| Crystal | Space group | Functional | Heat of formation [eV/atom] |
|---|---|---|---|
| Zn$_{2}$CdBeTe$_{4}$ | No. 160 | r²SCAN+D3(BJ)-ATM+SOC | -0.5 |